- Al7P4Sb3 [R3]: PBEsol modulus of rigidity (Hill average) 37.11 GPa, E_Hill 94.62 GPa, elastic constant C11 126.1 GPa, elastic constant C12 45.34 GPa, elastic constant C13 38.15 GPa, elastic constant C33 135.3 GPa
- orthorhombic Ba3SiCl2 [Immm], neutral Cl vacancy, 30-atom simulation cell: BEEF-vdW total spin moment m_s of the cell 1.06 Bohr magnetons, largest single-site spin moment (m_max) 0.018 Bohr magnetons